Simulation summary

Formula	Case	Method	Remark	⁹¹Zr isotropic hyperfine coupling constant [MHz]
baddeleyite (O2Zr)	Pd(Zr) defect, charge -3, spin 1/2, about C1 symmetry, nucleus: Zr with 7 O at 2.06 to 2.32 Å, 2.93 Å from the atom with the most spin	PBEsol on HSE06 geometries	hardly checked against measurements for such a metal; the isotropic part is numerically unsure by about 3 MHz; the isotropic part lacks core polarization	2.64